Calculated properties

Formula; System; Functional; Average net Bader charge of 2 hafnium atoms at a distance of 3.5 Å from the defect centre [e]; Hf Bader charge (one atom, 3.6 Å from the defect center) [e]; O Bader charge (one atom, 3.6 Å from the defect center) [e]; Hf Bader charge (one atom, 3.9 Å from the defect center) [e]
monoclinic hafnium dioxide; substitutional Ta impurity at the Hf site, defect charge of +1; DFT (r2SCAN); 2.65; 2.65; -1.29; 2.66